formula & case & method & minimum Ti–I bond length [Å] & distance from Ti to its farthest bonded I neighbor [Å] & Ti(adsorbate)-O(surface) bond distance [Å] & vertical position with respect to the top non-H surface atom prior to adsorption [Å] \\
\hline
α-cristobalite SiO$_{2}$(101) surface with 4.9 single silanol groups per nm² & Ti atom (bonded to 4 I, and to O of the surface) of intact adsorbed TiI4, 0.61 nm⁻² coverage & r2SCAN+rVV10 & 2.58 & 2.64 & 2.26 & 2.2 \\